| compound | symmetry | case | functional | result | lab value |
|---|---|---|---|---|---|
| Pd3S2 (palladium sulfide) | R32 | - | DFT (r2SCAN) | bare Drude plasma energy 3.22 eV; smallest principal value of unscreened ħω_p 3.17 eV; lowest plasmon energy 19.93 eV; plasmonic FOM (−Re ε/Im ε) at 633 nm 0.30; solar absorptance αs (opaque) 40 %; luminous transmittance of a 10 nm thick film 32 % | - |
| C11H9F3N4O2 | P-1 | - | r²SCAN+rVV10 | average volume per atom 10 A^3/atom | - |
| TbWC2 (terbium tungsten carbide) | Pnma | - | DFT (r2SCAN) | N(EF) 0.28 per eV per atom | - |
| Ta-Co-Pd compound TaCoPd | C2/m | - | DFT (r2SCAN) | Ta 5d electron count per atom (filled states) 4.0; Ta 5d-band center vs. EF (occupied states) -2.89 eV; Co 3d electron count per atom (filled states) 7.7; Co 3d-band center vs. EF (occupied states) -2.57 eV; Pd 4d electron count per atom (filled states) 9.2; Pd 4d-band center vs. EF (occupied states) -3.75 eV | - |
| Rb2TcIBr5 | I4mm | - | r²SCAN+rVV10 shifted to the HSE06 gap | long-wavelength refractive index 2.10; high-frequency dielectric constant 4.43; n(589 nm) 2.32; zero-frequency electronic birefringence Δn(0) 0.077; Δn(589 nm) 0.146; absorption threshold for vertical transitions at α = 1 μm⁻¹ 2.51 eV | - |
| CsTaB2O6 | Pmn21 | - | DFT (r2SCAN) | effective hole mass along the crystallographic c axis 1.7 mₑ; hole mass along the a-axis 2.8 mₑ; effective hole mass parallel to b 4.8 mₑ | - |
| Ca-Pd-Sn compound Ca3Pd4Sn4 | Immm | - | DFT (r2SCAN) | colour parameter L* 76; CIELAB a* (+ red, − green) 4; CIELAB yellow-blue coordinate b* 7; chroma (C*ab) 8 | - |
| Li2Pb3Cl8 (lithium lead chloride) | C2/m | - | r²SCAN+rVV10 | ΔEf -1.6 eV per atom | - |
| La7Sn3N2 (lanthanum tin nitride) | Cmmm | 119Sn Mössbauer spectrum | DFT (r2SCAN) | mean IS (vs. CaSnO3 or SnO2) 1.86 mm/s | - |
| Mg-Rh-In compound Mg3RhIn | C2/m | - | DFT (r2SCAN) | Im ε_inter at ħω = 3 eV 13; Im ε_inter at ħω = 5 eV 3.9 | - |
| FeNi3B2 | Fmm2 | - | DFT (r2SCAN) | Fe 3d electron count per atom (filled states) 6.7; Fe 3d-band center vs. EF (occupied states) -3.17 eV; Ni 3d electron count per atom (filled states) 8.8; Ni 3d-band center vs. EF (occupied states) -2.47 eV; B 2p electron count per atom (filled states) 2.8; B 2p-band center vs. EF (occupied states) -5.34 eV | - |
| ZnMn2GeO6 | R3 | - | hybrid DFT (HSE06) | size of the largest magnetic moment inside any manganese atomic sphere 4.12 μ_B | - |
| Lu7Ni2Te2 (lutetium nickel telluride) | Imm2 | - | DFT (r2SCAN) | colour parameter L* 71; CIELAB a* (+ red, − green) 3; CIELAB yellow-blue coordinate b* 1; chroma (C*ab) 3 | - |
| Y-Ir-Ag compound Y2IrAg | P4/mmm | - | DFT (r2SCAN) | average volume per atom 22 A^3/atom | - |
| CdS (cadmium sulfide) | P4_2/mnm | - | hybrid DFT (HSE06) | calculated Eg^dir 2.33 eV; calculated SOC-corrected band gap 2.31 eV | CdS (wurtzite, P63mc): band gap 2.42 eV (at Γ); CdS (wurtzite, zincblende): band gap 2.42 eV (300 K, direct) |
| SrC4O4·3H2O | P-1 | - | r²SCAN+rVV10 | effective mass mn* for electrons 4° away from the a axis 1.7 mₑ; effective mass of electrons at an angle of 11° to the crystallographic b axis 4.1 mₑ; electron effective mass in a direction tilted 2 degrees from the perpendicular to the ab plane 44 mₑ | - |
| Y-Au-Zn compound YAu2Zn6 | P4/mmm | - | DFT (r2SCAN) | wavelength of the dip in reflectivity 450 nm; minimum reflectance of the dip 61 % | - |
| C5H5F5O2Zn | P-1 | - | r²SCAN+rVV10 | Zn 3d electron count per atom (filled states) 9.9; occupied Zn 3d band center relative to the valence band maximum -5.26 eV; H 1s electron count per atom (filled states) 0.7; occupied H 1s band center relative to the valence band maximum -4.45 eV; C 2p electron count per atom (filled states) 2.3; occupied C 2p band center relative to the valence band maximum -5.33 eV | - |
| La-Ag compound LaAg3 | Cmcm | - | DFT (r2SCAN) | Im ε_inter at ħω = 0.5 eV 73; Im ε_inter at ħω = 0.75 eV 49; Im ε_inter at ħω = 1 eV 34; Im ε_inter at ħω = 1.25 eV 27; Im ε_inter at ħω = 1.5 eV 21; Im ε_inter at ħω = 2 eV 12 | - |
| Y-Co-Ni compound Y2CoNi2 | Immm | - | DFT (r2SCAN) | ⟨V_Bader⟩(Y) 16.2 Å3; ⟨V_Bader⟩(Co) 18.8 Å3; ⟨V_Bader⟩(Ni) 19.0 Å3 | - |
| Ca-Mg-In compound CaMg3In7 | Cmcm | - | DFT (r2SCAN) | average Bader charge of Ca 1.26 e; average Bader charge of Mg 1.41 e; average Bader charge of In -0.78 e | - |
| La-Au-Sn compound LaAu2Sn3 | C2/m | - | DFT (r2SCAN) | Im ε_inter at ħω = 0.5 eV 79; Im ε_inter at ħω = 0.75 eV 53; Im ε_inter at ħω = 1 eV 45; Im ε_inter at ħω = 1.25 eV 43; Im ε_inter at ħω = 1.5 eV 37; Im ε_inter at ħω = 2 eV 23 | - |
| La-Rh-Ir-Al compound LaRhIr2Al4 | R-3m | - | DFT (r2SCAN) | bare Drude plasma energy 4.16 eV; smallest principal value of unscreened ħω_p 2.24 eV; lowest plasmon energy 16.35 eV; solar absorptance αs (opaque) 44 %; luminous transmittance of a 10 nm thick film 28 %; spectral width of the indefinite-permittivity range 0.00 eV | - |
| LaEuRu4Si4 | P4/mmm | - | DFT (r2SCAN) | reflectance (λ = 450 nm) 39 %; reflectance (λ = 550 nm) 47 %; reflectance (λ = 633 nm) 46 %; reflectance (λ = 650 nm) 45 % | - |